DFT results

r2SCAN meta-GGA gives VNi6Ga (P4/mmm) a volume of 10.9 Å^3/atom.
GGA-PBE gives LaCo2 (P6/mmm) a modulus of rigidity (G) of 32 GPa and a Young's modulus E of 86 GPa.